DFT results

- TaNbCo4 (P-3m1), P-3m1 order with 38% unlike pairs: HSE12s calculated bandgap energy 0.00 eV
- VNi$_{4}$S$_{4}$ (#121), cell parameters taken from HfNi$_{4}$S$_{4}$: HSE06 calculated bandgap energy 0.00 eV